Computed values

Calculations on a H–In defect pair (H_i–In_Hf) in monoclinic hafnium oxide (P21/c) (charge -1, spin 1/2, about C1 symmetry, nucleus: H with 1 O at 0.98 Å and 1 Hf at 2.38 Å, part of the defect, 2.38 Å from the atom with the most spin) with PBEsol on HSE06 geometries (remark: this charge is never the stable one) yield an isotropic component of the ¹H hyperfine tensor of 7.37 MHz, an electron–nuclear dipolar coupling A_dip of ¹H (A∥ = A_iso + 2A_dip) of 1.64 MHz and a Voronoi spin population of the atom of 0.012 electrons.